At the PBE level, HfTa [P4/mmm] shows a crystallographic density Dx of 14.68 g/cc, an average distance from each atom to its closest neighbor of 2.946 angstrom, a unit-cell edge length a of 2.946 angstrom, a unit-cell parameter c of 4.684 angstrom and a ⟨dNN⟩ (Hf site, 12-fold coordination) of 3.072 angstrom.
According to PBE, Cu2AuSn [#216] has a density of electronic states g(E) within roughly 0.2 eV on either side of the Fermi level of 0.247 states/eV per atom and a mean Fermi speed of 10.27 10⁵ m/s.
At the SevenNet-l3i5 (machine-learned potential) level, half-Heusler VNiAs shows a GH of 22.78 GPa, a modulus of elasticity (Hill average) of 64.16 GPa, an elastic constant C11 of 161.8 GPa, an elastic constant C12 of 93.95 GPa, an elastic constant C44 of 17.37 GPa and a VRH Poisson's ratio of 0.408.
At the MACE-MPA-0 (machine-learned potential) level, CoInCu [P3m1] shows an E_f of 0.4 eV per atom.